- orthorhombic Sn2CN4 (Aea2), -1.2% uniaxial strain along [001]: LDA computed smallest direct gap 1.833 eV